At the r²SCAN level, a neutral nitrogen-on-bromine antisite defect in ZnN₄H₈Br₂ (C2/m) (supercell of 30 atoms) shows an average outward displacement of the defect's nearest neighbors of 0.307 angstrom and a maximum host-atom displacement of 0.911 angstrom.